With DFT-HSE06, we obtain for a vacancy of C next to interstitial H in C (Fd-3m) (charge 0, spin 3/2, about C3v symmetry, nucleus: C with 4 C at 1.54 Å, 2.52 Å from the atom with the most spin, mean of 3 alike, the higher in isotropic coupling's size of 2 such) (remark: a state with opposed spins is lower; not HSE06's ground state) a smallest-magnitude principal component of the carbon-13 HFC tensor of 3.26 MHz, a principal ¹³C hyperfine coupling constant of intermediate magnitude of 4.28 MHz, a principal ¹³C hyperfine coupling constant of largest magnitude of 4.85 MHz and a core spin-polarisation contribution to the ¹³C Fermi contact term of -0.59 MHz. With DFT-HSE06, we obtain for Cu on Si's site in 4H-SiC (P63mc) (4H polytype, charge +1, spin 1, on the hexagonal site of Si, about C1 symmetry, nucleus: C with 3 Si at 1.87 Å and 1 Cu at 2.02 Å, with the most spin, mean of 2 alike) a smallest-magnitude principal component of the carbon-13 HFC tensor of 7.99 MHz, a principal ¹³C hyperfine coupling constant of intermediate magnitude of 11.7 MHz, a principal ¹³C hyperfine coupling constant of largest magnitude of 67.1 MHz and a core spin-polarisation contribution to the ¹³C Fermi contact term of -23.2 MHz.